Simulation summary

Within HSE06, monoclinic CSi6Sn (#8) is found to have a density of states within about 0.4 eV of the Fermi energy of 0.086 states/eV per atom and a highest Γ-point phonon frequency of the simulation cell of 736.3 1/cm. Within HISS, trigonal MoSi5Sn6 (#156) is found to have a calculated electronic band gap of 0.00 eV. Ga3Al4Sb7 (I-4m2) was studied in LDA, where its harmonic average of the effective mass of holes over crystal directions equals 0.098 m₀. CsAgCaTe2 (I-4m2) was studied in PET-OMat-S+D3(BJ) (machine-learned potential), where its Hill shear modulus equals 10.44 GPa, its Young's modulus (Voigt–Reuss–Hill average) equals 26.57 GPa, its C11 equals 37.29 GPa, its C12 equals 13.15 GPa, its C13 equals 12.86 GPa and its C33 equals 25.41 GPa. Within HSE06+D3, orthorhombic FHO (#19) (remark: without LO-TO splitting) is found to have a highest Γ-point phonon frequency of 3445 1/cm. Within HSE06, tetragonal CdCl2F2Rb2 (#139) (6 GPa) is found to have a calculated electronic band gap of 5.67 eV. tetragonal B2NP (#115) was studied in GFN1-xTB (tight binding), where its B0 equals 235 GPa. monoclinic Hg3PbSe2Te2 (#8) was studied in r²SCAN, where its electron effective mass equals 0.24 m₀. Within GGA-PBEsol, cubic BaF6Ti (#225) is found to have a volume of 21.9 Å³ per atom. MgCd2Zn2Te5 (R3m) was studied in GGA-PBEsol, where its calculated minimum direct energy gap equals 0.956 eV. Within GW (G₀W₀@r2SCAN), orthorhombic ordered Ga0.2Al0.8N (#71) (6 GPa) is found to have a calculated electronic band gap of 5.13 eV. hexagonal AsLa2Pd2Si (#187) was studied in LAK (remark: doubtful: it includes the strain energy of another functional's geometry), where its ΔHf equals -1.10 eV atom⁻¹. Within HSE06, TiIrGe (F-43m) is found to have a density of states within about 0.4 eV of the Fermi energy of 0.945 states/eV per atom. Within r2SCAN50+SOC, rhombohedral MgO6SiY2 (#148) is found to have a calculated electronic band gap of 10.45 eV. Within r2SCAN+D3(BJ), monoclinic BrI2Sc (#11) is found to have an electron effective mass of 1.09 m₀. Within TM, trigonal LiTe2Y (#156) is found to have a harmonic average of the effective mass of holes over crystal directions of 0.387 m₀. Within AM05, rhombohedral ordered In0.25Al0.75As0.5Sb0.5 (#160) is found to have a B0 of 56 GPa. Within LDA, orthorhombic GeSi3TaW (#38) is found to have a density of states within about 0.2 eV of the Fermi energy of 0.244 states/eV per atom. Within PET-OMat-S (machine-learned potential), rhombohedral ordered Cs2S0.5Te0.5 (#166) is found to have a Hill shear modulus of 3.87 GPa, a Young's modulus (Voigt–Reuss–Hill average) of 10.44 GPa, a C11 of 15.15 GPa, a C12 of 8.77 GPa, a C13 of 9.64 GPa and a C33 of 16.73 GPa. ZrIr2Zn (P4/mmm) (+0.75% biaxial strain in the (110) plane) was studied in GGA-PBEsol, where its density of states within about 0.2 eV of the Fermi energy equals 0.229 states/eV per atom, its ⟨vF⟩ equals 5.737 10⁵ m/s, its E(ε) − E(0) equals 2.191 meV atom⁻¹ and its mean biaxial stress (tension positive) equals 3.131 GPa. cubic BaBiK (#216) was studied in r2SCAN+D4, where its average high-frequency dielectric constant equals 6.053, its isotropically averaged refractive index n(λ → ∞) equals 2.460 and its refractive index difference ne − no equals 0.000. hexagonal IrMo2 (#187) was studied in r²SCAN, where its ΔHf equals 0.03 eV atom⁻¹. monoclinic CdMgSe2TeZn (#6) was studied in LDA (remark: doubtful: it includes the strain energy of another functional's geometry), where its mixing energy relative to MgCdZnTe3 and MgCdZnSe3 in the R3m structure equals 12.04 meV atom⁻¹. Within MACE-MPA-0 (machine-learned potential), orthorhombic AlMoW (#42) (remark: without LO-TO splitting) is found to have a highest Γ-point phonon frequency of 291 1/cm.